First-principles data

GaN, pair made of interstitial fluorine and interstitial fluorine, charge -1, spin 1/2, about Cs symmetry, nucleus: N with 4 Ga at 1.92 to 1.97 Å, 2.69 Å from the atom with the most spin, mean of 2 alike by r2SCAN on HSE06 geometries -> ¹⁴N quadrupole coupling constant e²qQ/h -0.57 MHz, atomic spin population (Voronoi partitioning) 0.051 electrons